Calculated properties

monoclinic Al₄O₇Zn [C2/c], at 300 K
functional: r²SCAN
median speed (heat carriers along the best direction): 3.9 km/s
median lifetime (heat carriers along the best direction): 13 ps